First-principles data

Calculations on a two-dimensional crystal of monoclinic NbTi₂Sn₂S₁₀ (C2/m, monoclinic) (1 layer) with r2SCAN+D3(BJ) yield a mean density of states in a window of roughly ±0.2 eV centred on E_F of 0.163 states/eV per atom.
With DFT-HSE06, we obtain for a (100) surface slab of Y₂Zn₂Al (about 10 Å thick (on the ordered crystal's own axes), with Gd for the outermost Y) a mean density of states in a window of roughly ±0.2 eV centred on E_F of 0.564 states/eV per atom, a spin polarisation near the Fermi level of -12.27 % and a largest on-site spin moment of 7.346 μB.
With DFT (LDA), we obtain for CaCo2BP (I4mm) a mean density of states in a window of roughly ±0.2 eV centred on E_F of 0.396 states/eV per atom.
With DFT-r2SCAN, we obtain for Ta5W4Pt (P4/mmm) a mean density of states in a window of roughly ±0.2 eV centred on E_F of 0.651 states/eV per atom.
Calculations on hexagonal WMo₂CrN₄ (P6̄m2, hexagonal) with HSE03+SOC yield a mean density of states in a window of roughly ±0.2 eV centred on E_F of 0.416 states/eV per atom.
Calculations on the (001) surface of orthorhombic W₂Cr (Cmcm, orthorhombic) (4.3 Å film) with DFT-PBEsol yield a mean density of states in a window of roughly ±0.2 eV centred on E_F of 1.062 states/eV per atom.
Calculations on the (101̄0) surface of rhombohedral Pt₃Cu (R3̄m, rhombohedral) (3.9 Å film) with DFT-r2SCAN yield a mean density of states in a window of roughly ±0.2 eV centred on E_F of 1.231 states/eV per atom.
Calculations on the (111) surface of Ti3In (Pm-3m) (11.9 Å film) with DFT (LDA) yield a mean density of states in a window of roughly ±0.2 eV centred on E_F of 1.633 states/eV per atom.
Calculations on the (001) surface of triclinic V₂Ni₁₃ (P1̄, triclinic) (12.3 Å film) with DFT-PBEsol yield a mean density of states in a window of roughly ±0.2 eV centred on E_F of 1.392 states/eV per atom.
Calculations on hexagonal ZrCrGe (P6̄2m, hexagonal) with DFT-HSE06 yield a mean density of states in a window of roughly ±0.2 eV centred on E_F of 0.336 states/eV per atom, a spin polarisation near the Fermi level of -29.46 % and a largest on-site spin moment of 2.932 μB.
Calculations on the (001) surface of orthorhombic NbCuSn (Pnma, orthorhombic) (11.8 Å film) with DFT-HSE06 yield a mean density of states in a window of roughly ±0.2 eV centred on E_F of 0.338 states/eV per atom.
Calculations on the (010) surface of monoclinic Au₂Ag₇Ga₂ (C2/m, monoclinic) (8.0 Å film) with HSEsol (remark: doubtful) yield a mean density of states in a window of roughly ±0.2 eV centred on E_F of 0.290 states/eV per atom.